Simulation summary

amorphous InGaZnO4, Zn atom (bonded to 4 O; 3.72 Å from the defect) at an O vacancy holding one H (charge +1; as H on metal; the missing O was bonded to 2 In and 2 Zn; nearest metals In at 2.0 Å, Zn at 2.2 Å, Zn at 2.2 Å, In at 2.6 Å and Zn at 3.2 Å) by LAK on r2SCAN geometries (remark: such values missed their lab check; a learned potential made the glass; the sign means little, as η is near 1) => quadrupole coupling C_Q of ⁶⁷Zn 16.1 MHz
gallium zinc oxide (amorphous, 1 Ga per 5 Zn), Zn atom (bonded to 4 O; 3.24 Å from the defect) at interstitial H (charge +1; as a hydroxyl; nearest metals Zn at 2.3 Å, Zn at 2.4 Å, Zn at 2.5 Å, Zn at 2.7 Å and Zn at 3.0 Å) by HSE06 on r2SCAN geometries (remark: such values missed their lab check; a learned potential made the glass) => quadrupole coupling C_Q of ⁶⁷Zn 18.5 MHz